First-principles data

At the DFT-HSE06 level, monoclinic Ga₃Fe₇(110) surface (C2/m) (film thickness 10.5 Å) (remark: doubtful: it includes the strain energy of another functional's geometry) shows a surface energy of 1.83 J/m². According to HISS, orthorhombic CoTiP(001) surface (Pnma) (film thickness 6.8 Å) (remark: doubtful: it includes the strain energy of another functional's geometry) has a surface energy of 3.09 J/m². According to HISS+SOC, tetragonal RbIF(001) surface (I4/mmm) (film thickness 10.3 Å) (remark: doubtful: it includes the strain energy of another functional's geometry) has a surface energy of 1.27 J/m². According to DFT-HSE06, hexagonal BiGa₄In(112̄0) surface (P6/mmm) (film thickness 11.8 Å) (remark: doubtful: it includes the strain energy of another functional's geometry) has a surface energy of 0.41 J/m². At the DFT-r2SCAN level, the (110) surface of GdPtSi (I41md) (4.3 Å film) (remark: doubtful: it includes the strain energy of another functional's geometry) shows a surface energy of 1.79 J/m². According to r2SCAN+rVV10, tetragonal Ni₂RhRu(100) surface (I4̄m2) (film thickness 7.2 Å) has a surface energy of 3.23 J/m². According to DFT-HSE06, monoclinic CuPdSr₃(010) surface (P2₁/m) (film thickness 8.3 Å) (remark: doubtful: it includes the strain energy of another functional's geometry) has a surface energy of 0.60 J/m². At the DFT-HSE06 level, monoclinic Pt₃S₄Te₂(010) surface (C2/m) (film thickness 11.3 Å) (remark: doubtful: it includes the strain energy of another functional's geometry) shows a surface energy of 0.84 J/m². At the DFT-HSE06 level, orthorhombic IrLaCa₂(100) surface (Pnma) (film thickness 7.5 Å) (remark: doubtful: it includes the strain energy of another functional's geometry) shows a surface energy of 0.66 J/m². At the r2SCAN+rVV10 level, the (10-10) surface of MgCuAs (P63mc) (7.1 Å film) shows a surface energy of 1.29 J/m². At the rev-vdW-DF2 level, monoclinic InAg₂Sr₂(100) surface (C2/c) (film thickness 10.3 Å) (remark: doubtful: it includes the strain energy of another functional's geometry) shows a surface energy of 0.65 J/m². At the HISS level, rhombohedral Al₂Y₄La(101̄1) surface (R3̄m) (film thickness 4.5 Å) (remark: doubtful: it includes the strain energy of another functional's geometry) shows a surface energy of 1.32 J/m². At the vdW-DF-cx level, the (111) surface of MoZn3 (Pm-3m) (11.0 Å film) (remark: doubtful: it includes the strain energy of another functional's geometry) shows a surface energy of 2.16 J/m². According to WC, the (0001) surface of TaAlSi (P3212) (13.5 Å film) (remark: doubtful: it includes the strain energy of another functional's geometry) has a surface energy of 2.18 J/m². According to DFT-HSE06, the (100) surface of Mg2Pd5Al (Pbam) (8.1 Å film) (remark: doubtful: it includes the strain energy of another functional's geometry) has a surface energy of 1.52 J/m². According to PET-MAD-S 1.6 (machine-learned potential), Cu3Au-type Ir₃Ti(111) surface (film thickness 6.6 Å) has a surface energy of 2.90 J/m². At the DFT-PBEsol level, the (110) surface of Ta3Nb4 (I4/mmm) (11.6 Å film) shows a surface energy of 2.44 J/m². At the PET-OMAD-S (machine-learned potential) level, rhombohedral PdNb₃S₆(112̄0) surface (R3̄) (film thickness 8.7 Å) shows a surface energy of 0.49 J/m². At the PET-OMat-S (machine-learned potential) level, the (001) surface of AgCu (P21/m) (6.0 Å film) shows a surface energy of 1.08 J/m². At the MACE-MPA-0 (machine-learned potential) level, tetragonal Ba₅O₄(101) surface (I4/m) (film thickness 9.3 Å) shows a surface energy of 0.06 J/m². At the SCAN+rVV10 level, hexagonal AcAt₃(0001) surface (P6₃/m) (film thickness 9.8 Å) (remark: doubtful: it includes the strain energy of another functional's geometry) shows a surface energy of 0.34 J/m². At the r2SCAN+rVV10 level, monoclinic Cu₃Ni₇(110) surface (C2/m) (film thickness 10.1 Å) (remark: doubtful: it includes the strain energy of another functional's geometry) shows a surface energy of 2.72 J/m². At the DFT-HSE06 level, tetragonal AuRu₄Sc₅(110) surface (P4/mmm) (film thickness 4.5 Å) (remark: doubtful: it includes the strain energy of another functional's geometry) shows a surface energy of 1.92 J/m². At the MACE-MPA-0 (machine-learned potential) level, hexagonal ZnCr₄C₂P(112̄0) surface (P6̄m2) (film thickness 4.3 Å) shows a surface energy of 2.12 J/m².